Calculated properties

diamond(100)(2×1) + 15.8 F/nm², adsorbed on the bare symmetric-dimer surface, removal of one surface atom as CF(g), 1.01 nm² supercell / r²SCAN+rVV10 (remark: not checked against measurements; an upper bound; r2SCAN+rVV10's magnetism here may be an artefact) / removal energy (at the easiest site found, with any ligands taken from the surface): 8.60 eV
substrate-free HfO2 film with a thickness of 6 cation layers, cut parallel to the (100) plane of the polar Pca21 crystal, polar axis c, 1×2 cell, bare, doped with 1 La for Hf and 1 interstitial H per 51 Å² cell, dopants in the outermost cation layer / r²SCAN on r²SCAN+rVV10 geometries (remark: not checked against measurements; the doped film is only metastable) / solution energy (taking up hexagonal La2O3 and H2O and giving off monoclinic HfO2): -2.113 eV per La / change on doping in the vacuum-level step (face near the dopants minus far face): -1.12 eV